Compound	Symmetry	System	Theory	Substitution energy [eV]
orthorhombic Ta2Nb10Sn3As	Pmmm	Sn-site Sb (Sb_Sn) (next to 12 Nb), 1 in 6	SevenNet-l3i5 (machine-learned potential)	-0.30
stannite-type copper cadmium tin sulfide	-	Sn-site Si (Si_Sn), 1 in 4	r2SCAN	-0.74